Simulation summary

- SrNi4Sn2 in No. 140: r2SCAN+rVV10 E_p,mid/E_p,max of the three principal plasma energies 0.79, solar absorptivity of a planar surface 45 %, visible light transmittance of a film 200 nm thick 0.00 %, negative of the ratio of the real to the imaginary part of the permittivity at 555 nm 0.00, power reflection coefficient at 555 nm 40 %, 555 nm reflectivity contrast between light polarizations 6 points